{"formula": "sodium barium orthovanadate", "sg": "P3", "xc": "r2SCANh", "heat of formation [eV/atom]": -2.8}
{"formula": "F6MnPd", "sg": "Fm-3m", "xc": "DFT-HSE06", "heat of formation [eV/atom]": -2.0}
{"formula": "sodium metasilicate", "sg": "Cmc21", "case": "no spin", "xc": "DFT-HSE06", "heat of formation [eV/atom]": -2.4, "measured": "Na2SiO3 (Cmc21): formation enthalpy = -1554.9 kJ/mol, or -2.6859 eV/atom (298 K)"}
{"formula": "Ag3Cl8Co", "sg": "P-3", "xc": "r2SCAN+U", "heat of formation [eV/atom]": -0.6}
{"formula": "Mg2MnCrO6", "sg": "P1", "xc": "r2SCAN+U", "heat of formation [eV/atom]": -2.4}
{"formula": "NbRu2Ti", "sg": "P4/mmm", "xc": "DFT-PBE", "heat of formation [eV/atom]": -0.5}
{"formula": "LiMnRuBr6", "sg": "C2", "xc": "r2SCAN+U+rVV10", "heat of formation [eV/atom]": -1.0}
{"formula": "orthorhombic yttrium nickelate", "xc": "DFT-r2SCAN", "heat of formation [eV/atom]": -2.5}
{"formula": "palmierite-type strontium orthovanadate", "xc": "r2SCAN+U", "heat of formation [eV/atom]": -3.1}
{"formula": "potassium ferrate(V)", "sg": "Pnma", "xc": "DFT-r2SCAN", "heat of formation [eV/atom]": -1.6}
{"formula": "Gd2Pd2Pt5", "sg": "C2/m", "xc": "DFT-r2SCAN", "heat of formation [eV/atom]": -0.9}
{"formula": "CoCuF7Rb", "sg": "Imma", "xc": "r2SCAN+U", "heat of formation [eV/atom]": -2.2}
{"formula": "BaGa2Pd3", "sg": "Imma", "case": "no spin", "xc": "DFT-r2SCAN", "heat of formation [eV/atom]": -0.8}
{"formula": "Na2ZnAs", "sg": "Cmcm", "xc": "DFT-PBE", "heat of formation [eV/atom]": -0.3}
{"formula": "CuI3Zn", "sg": "Cm", "xc": "r2SCAN+rVV10", "heat of formation [eV/atom]": -0.5}
{"formula": "lithium hexafluorostannate", "sg": "P-31m", "xc": "r2SCAN+rVV10", "heat of formation [eV/atom]": -3.0}
{"formula": "LiO2Ta", "sg": "P63/mmc", "xc": "DFT-r2SCAN", "heat of formation [eV/atom]": -2.6}
{"formula": "Cs2NiAuO4", "sg": "Amm2", "xc": "r2SCAN+U", "heat of formation [eV/atom]": -1.1}
{"formula": "Sr2CdWO6", "sg": "R-3", "xc": "DFT-r2SCAN", "heat of formation [eV/atom]": -2.6}
{"formula": "ordered Ga2Se0.5S2.5", "sg": "P1", "xc": "r2SCAN+rVV10", "heat of formation [eV/atom]": -0.8}
{"formula": "Ba3Fe4LaO12", "sg": "R-3", "xc": "DFT-r2SCAN", "heat of formation [eV/atom]": -2.4}
{"formula": "Pd5Br2Cl8", "sg": "Cm", "xc": "r2SCAN+rVV10", "heat of formation [eV/atom]": -0.6}
{"formula": "BePtTi", "sg": "Pnma", "xc": "DFT-r2SCAN", "heat of formation [eV/atom]": -0.8}
{"formula": "CrO6Ra2W", "sg": "C2/m", "xc": "r2SCAN+U+rVV10", "heat of formation [eV/atom]": -2.7}
{"formula": "P2S6Th", "sg": "P42/m", "xc": "r2SCAN+rVV10", "heat of formation [eV/atom]": -1.0}
{"formula": "AgCl2Cu", "sg": "I-42d", "xc": "DFT-PBE", "heat of formation [eV/atom]": -0.4}
{"formula": "Cr4MnCoC2", "sg": "Pmn21", "xc": "DFT-PBE", "heat of formation [eV/atom]": -0.1}
{"formula": "CsH", "sg": "P6/mmm", "xc": "r2SCAN+rVV10", "heat of formation [eV/atom]": -0.1, "measured": "CsH (NaCl type, Fm-3m): formation enthalpy = -0.259 eV/atom (298 K)"}
{"formula": "Al5LaPtTi2", "sg": "P4mm", "xc": "DFT-r2SCAN", "heat of formation [eV/atom]": -0.7}
{"formula": "CdI3Li", "sg": "P3m1", "xc": "HSE06+D3", "heat of formation [eV/atom]": -0.9}
{"formula": "BCFeTi", "sg": "Cmcm", "xc": "DFT-r2SCAN", "heat of formation [eV/atom]": -0.6}
{"formula": "AsTe5W3", "sg": "C2/m", "xc": "r2SCAN+rVV10", "heat of formation [eV/atom]": -0.1}